At the r²SCAN level, B substituting for C in CsAuC2 (space group P4/mmm) (1 in 32) shows a net magnetic moment of the simulation cell (spin only) of 1 μB and a max. atomic spin moment ms of 0.188 μB.
According to PET-OMat-S (machine-learned potential), Hg2MgZnSe4 (space group I-4) has a volume per atom of 27.9 A^3/atom.
According to r2SCAN+rVV10, a Ga_Al center (next to 9 Al and 3 Cu) in CoCuAl4 (space group P3m1) (1 out of 16) has a DOS near EF (about ±0.4 eV) of 0.395 states/eV per atom, a near-EF spin polarization of -22.61 %, a net magnetic moment of the simulation cell (spin only) of 3.63 μB and a max. atomic spin moment ms of 1.048 μB.
At the DFT-LDA level, a neutral V_Al center (site 4 of 4) in Al3P2As (space group P-4m2) (supercell size: 48 atoms, reference: pure elements) (remark: doubtful: it includes the strain energy of another functional's geometry) shows an E_f of 4.14 eV.
According to r²SCAN, a Sn_As center (site 4 of 4) in Ga3Al3P2As4 (space group Pm) (1 out of 8) has an a-axis length of 5.697 Å, a cell length b of 3.943 Å, a lattice parameter c of 12.00 Å, an average distance from the impurity site to the 4 nearest atoms of 2.600 Å and a lattice volume change on a per-atom basis of 2.236 %.
At the HSE level, a neutral V_Si center in calcium aluminum silicon nitride (space group P21) (supercell size: 36 atoms, reference: pure elements) shows an E_f of 11.98 eV.
According to rev-vdW-DF2, GaAlPSb (space group Pm) has a calculated max. energy gap near EF of 0.333 eV and a calculated ε(lowest unoccupied) − ε(highest occupied) of 0.333 eV.
At the MACE-MPA-0+D3(BJ) (machine-learned potential) level, a neutral O vacancy (site 2 of 2) in CuP2O4H4 (space group P21/c) (44-atom cell, from the pure elements) shows an E_f of 3.53 eV.